Calculations on beta-uranium disilicide (11-20) (film thickness 8.0 Å) with DFT (LDA) (remark: doubtful: it includes the strain energy of another functional's geometry) yield a specific surface energy of 1.62 J/m².
Calculations on MgMnSi (100) (P4/nmm) (film thickness 7.6 Å) with MACE-MPA-0 (machine-learned potential) yield a specific surface energy of 1.27 J/m².
Calculations on the (0001) face of NpBr3 (neptunium tribromide) (P63/m) (film thickness 4.4 Å) with PBEsol+SOC yield a specific surface energy of 0.12 J/m².
Calculations on SrPdP (11-20) (P-6m2) (film thickness 8.2 Å) with r2SCAN+D3(BJ)-ATM+SOC yield a specific surface energy of 1.28 J/m².
With DFT-r2SCAN, we obtain for the (010) face of Cu2GeTe3 (copper germanium telluride) (Imm2) (film thickness 18.8 Å) a specific surface energy of 0.33 J/m².
With DFT-PBEsol, we obtain for Sc5SeS5 (010) (P-1) (film thickness 10.9 Å) a specific surface energy of 1.60 J/m².
Calculations on FePd3 (11-20) (R-3m) (film thickness 6.8 Å) with DFT-PBEsol yield a specific surface energy of 2.02 J/m².
With r2SCAN+D3(BJ)-ATM, we obtain for AgSnBi (100) (I4mm) (film thickness 8.4 Å) a specific surface energy of 0.58 J/m².
Calculations on the (100) surface of Y4Al2O (I4/mmm) (6.8 Å film) with DFT-PBEsol yield a specific surface energy of 1.18 J/m².
With DFT-PBEsol, we obtain for the (311) surface of VPt3 (Pm-3m) (4.7 Å film) a specific surface energy of 2.24 J/m².
Calculations on Cu2CdSiS3Se (010) (Cm) (film thickness 15.5 Å) with DFT-PBEsol yield a specific surface energy of 0.59 J/m².
Calculations on Fe5Co4 (110) (I4/mmm) (film thickness 11.9 Å) with MACE-MPA-0 (machine-learned potential) yield a specific surface energy of 2.37 J/m².